First-principles data

| crystal | space group | theory | remark | mean electron effective mass [electron masses] |
|---|---|---|---|---|
| AgLi2PS4 | I-42m | optPBE-vdW | - | 0.30 |
| Pb3Se2Te2Zn | R-3m | r²SCAN | doubtful: the gap is so narrow that the bands may be inverted | 0.16 |